DFT results

When the In(101)/ML SnSe junction is calculated with r2SCAN+rVV10 with HSE06 band edges (remark: this method failed a lab check: a barrier's change between two contacts, against spectra), the electron barrier height is 0.581 eV and the hole barrier height is 0.964 eV.
When the 4H-SiC/a-Al0.6Hf0.4O1.7 interface is calculated with r2SCAN with hybrid band edges (remark: a learned potential made the glass; this method failed a lab check: barrier for electrons), the conduction band offset (Al0.6Hf0.4O1.7 minus 4H-SiC) is 0.945 eV.
When Mg3Sb2(0001) grown on GaP(111)B is calculated with r2SCAN+rVV10 with HSE06 band edges, the barrier height for holes going from Mg3Sb2 to GaP is 0.27 eV and the barrier height for electrons going from GaP to Mg3Sb2 is -1.42 eV.
We ran r2SCAN+rVV10 on Au(111)/baddeleyite-structured HfO2(111) (remark: this method failed a lab check: a work of adhesion's change between two substrates) and found that its work of separation is 0.69 J m-2, its effective work of adhesion min(W_sep, 2γ_metal) is 0.69 J m-2 and its θ_c is 116 °.
We ran r2SCAN+rVV10 on Mg(0001)/diamond-structured C(110) and found that its equilibrium interface separation d_eq is 1.65 angstrom.
We ran r2SCAN+rVV10 on Co(0001)/NaCl(001) and found that its equilibrium interface separation d_eq is 2.82 angstrom.
When Zr(0001)/La2O3(0001) is calculated with r2SCAN+rVV10 (remark: this method failed a lab check: a work of adhesion's change between two substrates), the work of separation is 1.71 J m-2, the effective work of adhesion min(W_sep, 2γ_metal) is 1.71 J m-2 and the θ_c is 97 °.
When YTaO4(11-1) grown on hexagonal CdS(11-20) is calculated with r2SCAN+rVV10 with HSE06 band edges, the barrier height for holes going from YTaO4 to CdS is -1.71 eV and the barrier height for electrons going from CdS to YTaO4 is 1.73 eV.